With r²SCAN, we obtain for orthorhombic InAl2Sb3 (#36) a D_calc of 4.74 g/cm^3, an energy relative to competing phases of 8 meV atom⁻¹ and a cohesive energy per atom of 3.12 eV atom⁻¹. With r²SCAN, we obtain for ZrOSe (P213) an enthalpy of formation of -2.6 eV atom⁻¹. With r²SCAN, we obtain for tetragonal RbBa4TaNb12O22 (#107) a shear modulus of 91 GPa and a modulus of elasticity in tension of 230 GPa. Calculations on orthorhombic ThNbC2 (#62) with r²SCAN yield a D_calc of 9.61 g/cm^3, an energy relative to competing phases of -5 meV atom⁻¹, a cohesive energy per atom of 7.45 eV atom⁻¹ and a DOS at the Fermi level of 0.32 per eV per atom. With r²SCAN, we obtain for MgNi2Ga (Fm-3m) a net magnetization of 0.0 μB per atom. With r²SCAN, we obtain for the neutral Va_Se defect in orthorhombic Li7BiSe2 (#71) a change in total cell magnetization due to one vacancy of 0.00 Bohr magnetons. Calculations on tetragonal PtGe3O8 (#113) with r²SCAN yield a D_calc of 7.71 g/cm^3, an energy relative to competing phases of 4 meV atom⁻¹ and a cohesive energy per atom of 4.85 eV atom⁻¹. With r²SCAN+rVV10, we obtain for rhombohedral ReSb5O12(SO4)4 (#146) a compression modulus of 52 GPa. With r²SCAN, we obtain for orthorhombic NiHg3 (#67) a D_calc of 12.89 g/cm^3, an energy relative to competing phases of 41 meV atom⁻¹, a cohesive energy per atom of 1.48 eV atom⁻¹ and a DOS at the Fermi level of 0.34 per eV per atom. Calculations on the (001) surface of LaHgBi (P4/nmm) with optB86b-vdW yield a workfunction of 4.1 eV. With r²SCAN, we obtain for tetragonal Cs2La2ThTi2O10 (#139) an average volume per atom of 16 A^3/atom. Calculations on orthorhombic BeGeAs2 (#29) with G0W0 with spin-orbit coupling yield a calculated VBM–CBM gap of 1.4 eV.